Simulation summary

When the (010) surface of W2Ga2Al7 in C2/m (8.1 Å film) is calculated with rMS-RPBEl (remark: doubtful: it includes the strain energy of another functional's geometry), the γ_surf is 1.33 J m-2.

When a (110)-oriented Al4Mo surface in I4/m (9.3 Å thick) is calculated with r²SCAN+SOC (remark: doubtful: it includes the strain energy of another functional's geometry), the γ_surf is 1.74 J m-2.

We ran MACE-MPA-0 (machine-learned potential) on a (10-10)-oriented AuCuPd6Sn4 surface in P-3m1 (3.9 Å thick) and found that its γ_surf is 0.82 J m-2.

When the (110) surface of IrRhZnGa in F-43m (8.5 Å film) is calculated with SevenNet-l3i5 (machine-learned potential), the γ_surf is 1.57 J m-2.

We ran r²SCAN+rVV10 on the (11-20) surface of HfZrCS in R3m (8.4 Å film) and found that its γ_surf is 2.68 J m-2.

When the (10-10) surface of ScCoGe in P-62m (11.0 Å film) is calculated with r²SCAN, the γ_surf is 2.14 J m-2.

We ran GGA-PBEsol on a (010)-oriented SiV5 surface in Cmmm (6.1 Å thick) and found that its γ_surf is 3.20 J m-2.

When the (110) surface of MgScHfFe in P4mm (10.8 Å film) is calculated with PET-OMat-S (machine-learned potential), the γ_surf is 1.19 J m-2.

When a (110)-oriented Ru2SiW surface in P4/mmm (4.0 Å thick) is calculated with GGA-PBEsol, the γ_surf is 2.90 J m-2.

We ran HISS on a (100)-oriented CoNa3O2 surface in P42/mnm (13.9 Å thick) (remark: doubtful: it includes the strain energy of another functional's geometry) and found that its γ_surf is 0.54 J m-2.

We ran PET-OMAD-S (machine-learned potential) on a (11-20)-oriented Al2LaMgPt4 surface in R-3m (4.3 Å thick) and found that its γ_surf is 1.28 J m-2.

When a (100)-oriented Ag2La4O surface in I4/mmm (12.4 Å thick) is calculated with r²SCAN+D4, the γ_surf is 0.97 J m-2.

We ran HSE on the (100) surface of LaAgOSe in P4/nmm (10.2 Å film) and found that its γ_surf is 0.82 J m-2.

We ran HSE12s on a (001)-oriented AuFeZn surface in P4/nmm (9.5 Å thick) (remark: doubtful: it includes the strain energy of another functional's geometry) and found that its γ_surf is 0.95 J m-2.

When a (110)-oriented FeGaV2 surface in Ama2 (3.7 Å thick) is calculated with PET-OMat-S (machine-learned potential), the γ_surf is 1.98 J m-2.

When the (100) surface plane of iridium tetrafluoride (IrF4) in Fdd2 (9.4 Å thick) is calculated with GGA-PBEsol (remark: doubtful), the γ_surf is 0.58 J m-2.

We ran SevenNet-l3i5 (machine-learned potential) on a (101)-oriented CoPTa4 surface in P4/mcc (7.7 Å thick) and found that its γ_surf is 2.15 J m-2.

We ran MACE-MPA-0 (machine-learned potential) on a (001)-oriented Ca4In2O surface in I41/amd (6.8 Å thick) and found that its γ_surf is 0.58 J m-2.

When the (100) surface of Pt2Ni in I4/mmm (4.1 Å film) is calculated with GGA-PBEsol, the γ_surf is 2.42 J m-2.

When the (100) surface of CoNbGe2 in P4/nmm (7.4 Å film) is calculated with PET-OMat-S (machine-learned potential), the γ_surf is 1.72 J m-2.

We ran EAM (force field) on a (11-20)-oriented Ag2Cu7 surface in R-3 (6.8 Å thick) and found that its γ_surf is 1.21 J m-2.

When a (110)-oriented CuRh3Sc4 surface in P4/mmm (4.5 Å thick) is calculated with HSE (remark: doubtful: it includes the strain energy of another functional's geometry), the γ_surf is 1.49 J m-2.

When a (010)-oriented F8Ga2Ti surface in C2/m (3.4 Å thick) is calculated with r²SCAN+SOC (remark: doubtful: it includes the strain energy of another functional's geometry), the γ_surf is 0.79 J m-2.

When a (11-20)-oriented AsBaPd surface in P-6m2 (6.5 Å thick) is calculated with PET-MAD-S 1.6 (machine-learned potential), the γ_surf is 0.84 J m-2.

When the (11-20) surface of NiBiTe in P3m1 (16.0 Å film) is calculated with r²SCAN, the γ_surf is 0.64 J m-2.

When a (001)-oriented Ni4P2Yb surface in P42/mnm (3.5 Å thick) is calculated with r²SCAN, the γ_surf is 1.83 J m-2.

When a (101)-oriented Nb2Ru3Ti surface in P4/mmm (11.6 Å thick) is calculated with rev-vdW-DF2 (remark: doubtful: it includes the strain energy of another functional's geometry), the γ_surf is 2.74 J m-2.

We ran GGA-PBEsol on the (001) surface of ZrAuAl2 in Cmcm (13.4 Å film) and found that its γ_surf is 1.79 J m-2.

When a (11-20)-oriented Ta2W surface in P-3m1 (9.1 Å thick) is calculated with r²SCAN+SOC, the γ_surf is 2.87 J m-2.

We ran r²SCAN on the (001) surface of Nb6Mo5Ge in Immm (20.3 Å film) and found that its γ_surf is 2.90 J m-2.

When a (100)-oriented AuBr3K surface in C2/m (21.5 Å thick) is calculated with HSE (remark: doubtful: it includes the strain energy of another functional's geometry), the γ_surf is 0.12 J m-2.

When the (100) surface of CsBi2F7 in Cmmm (10.9 Å film) is calculated with GGA-PBEsol, the γ_surf is 0.25 J m-2.